DFT results

Q: What does DFT-HSE06 give for CuPt2 (Pnma)?
A: The calculated bandgap energy is 0.00 eV.

Q: What does EAM (force field) give for the (110) face of Ag8Au (I4/mmm) (12.2 Å thick)?
A: The γ_surf is 0.91 J/m2.